Computed values

[HSE06] CaCu2Ga3 [P6/mmm], gold at the copper position, 1-in-12 replacement: substitution energy E_sub = -0.3 eV
[HSE06] PdSe2 [Pa-3], vanadium at the palladium position, 1-in-8 replacement: substitution energy E_sub = -0.7 eV
[PET-MAD-S 1.6 (machine-learned potential)] Au7Ag5 [C2/m], palladium at the silver position (next to 5 Ag and 7 Au), 1-in-15 replacement: substitution energy E_sub = -0.2 eV
[LDA] Cs2SbOF5 [I4mm], rubidium at the cesium position, 1-in-8 replacement (remark: doubtful: it includes the strain energy of another functional's geometry): substitution energy E_sub = 0.2 eV
[r2SCAN+D3(BJ)] BiSeO3Cl [P212121], Te substituting for Se, 1 in 4 (remark: doubtful: it includes the strain energy of another functional's geometry): substitution energy E_sub = -0.7 eV
[PBEsol] D022 VPt3 [I4/mmm], cadmium at the vanadium position, 1-in-8 replacement: substitution energy E_sub = 1.2 eV
[vdW-DF2] HfTiNiSi2 [I-4m2], Nb substituting for Hf, 1 in 5: substitution energy E_sub = 0.6 eV
[SevenNet-l3i5 (machine-learned potential)] La6Ir2CoAu [R3], ruthenium at the iridium position (next to 1 Au and 6 La), 1-in-6 replacement: substitution energy E_sub = 1.1 eV
[HSE06] HfRh3B [Pm-3m], scandium at the hafnium position, 1-in-7 replacement (remark: doubtful: it includes the strain energy of another functional's geometry): substitution energy E_sub = -0.2 eV
[PBEsol] MgB4 [Pnma], palladium at the magnesium position, 1-in-8 replacement (remark: doubtful): substitution energy E_sub = 1.9 eV
[PBEsol] Sr2ZnSi2O7 [P-42_1m], antimony at the zinc position, 1-in-4 replacement (remark: doubtful: two programs disagree under PBEsol): substitution energy E_sub = 4.0 eV
[HSE06] Cd3Hg2S3Se2 [C2], In substituting for Hg, 1 in 6 (remark: doubtful: it includes the strain energy of another functional's geometry): substitution energy E_sub = -0.2 eV